We ran DFT (r2SCAN) on LiZrPdAl (F-43m, no. 216) and found that its conduction-band effective mass is 1.06 mₑ.

We ran hybrid DFT (HSE06) on BaSrF4 (P4/mmm) and found that its conduction-band effective mass is 0.55 mₑ.

When LiTaTe2 (P6_3/mmc, no. 194) is calculated with MS-B86bl, the conduction-band effective mass is 0.41 mₑ.

We ran mBJ on BeCd4Te5 (I-4, no. 82) and found that its conduction-band effective mass is 0.16 mₑ.

We ran SCAN on Cs2SeN2 (R-3m, no. 166) and found that its conduction-band effective mass is 1.11 mₑ.

We ran DFT-PBEsol on Sc3Bi2AgSe8 (R3m, no. 160) (remark: doubtful) and found that its conduction-band effective mass is 1.08 mₑ.

We ran TM on Sr3Ca3As4P2 (P-62m, no. 189) (remark: doubtful: the gap is so narrow that the bands may be inverted) and found that its conduction-band effective mass is 0.22 mₑ.

We ran DFT (LDA) on Al6NP5 (Pmm2) and found that its conduction-band effective mass is 0.23 mₑ.

We ran DFT (LDA) on Cs2InScS4 (P-3m1, no. 164) and found that its conduction-band effective mass is 0.71 mₑ.

We ran DFT (LDA) on MoWO6 (P-1) and found that its conduction-band effective mass is 0.71 mₑ.

We ran DFT-PBEsol on K2Ca2IBr5 (P1, no. 1) and found that its conduction-band effective mass is 0.36 mₑ.

We ran DFT (r2SCAN) on Fr2NaBiH2F4 (I4/mmm, no. 139) and found that its conduction-band effective mass is 0.68 mₑ.

We ran DFT-PBEsol on Fr6Se2IBr (P-6m2, no. 187) and found that its conduction-band effective mass is 0.27 mₑ.

When GaAl4PAs4 (Imm2) is calculated with hybrid DFT (HSE06) (remark: doubtful), the conduction-band effective mass is 0.32 mₑ.

When SrGa2Ge2O8 (P-3, no. 147) is calculated with DFT (r2SCAN), the conduction-band effective mass is 0.40 mₑ.

When SrGeN2 (I-42d, no. 122) is calculated with DFT (LDA), the conduction-band effective mass is 0.30 mₑ.

We ran HLE16 on Cd2BeZnS2Se2 (Pm, no. 6) and found that its conduction-band effective mass is 0.25 mₑ.

We ran DFT (r2SCAN) on Sc2TaNbO8 (P2, no. 3) and found that its conduction-band effective mass is 2.10 mₑ.

When CaCd2ZnTe4 (R3m, no. 160) is calculated with SCAN+rVV10, the conduction-band effective mass is 0.11 mₑ.

When SnPbSi2O8 (Cmm2, no. 35) is calculated with mTASK, the conduction-band effective mass is 0.30 mₑ.

We ran DFT-PBEsol on BaCaBiTaO6 (R3, no. 146) (remark: doubtful) and found that its conduction-band effective mass is 1.00 mₑ.

We ran hybrid DFT (HSE06) on CsKLi2Cl4 (Cmmm) and found that its conduction-band effective mass is 0.50 mₑ.

We ran mTASK on ScIn2N3 (Immm, no. 71) and found that its conduction-band effective mass is 0.15 mₑ.

We ran DFT-PBEsol on LiBiTe2 (R-3m) and found that its conduction-band effective mass is 0.15 mₑ.